HSE06 ΔSCF on r²SCAN+rVV10 geometries predicts that a surface C atom (bonded to 3 H; 1.0 Å below the adsorbate-free surface's top heavy atom) beside reacted OH (bonded to the surface, from which CH3 came loose) on amorphous SiO2 with 4.1 Si-CH3 per nm² (coverage 0.69 per nm²) (remark: its lab check passed, but had no case like this; one small patch, and a learned potential made the glass; other products may be lower; less sure, as electrons probably drifted into a level that the hole pulls down; about the mean of a spin-split line) has a C 1s core-level binding energy (CLBE, from the surface's pre-adsorption vacuum level, aligned to one measured peak) of 290.52 eV.